DFT results

HSE06 hybrid DFT predicts that Ge2BiSbTe5 in Cm (-2.25% biaxial strain in the (001) plane, other dimensions held) has a calculated VBM–CBM gap of 0.3 eV.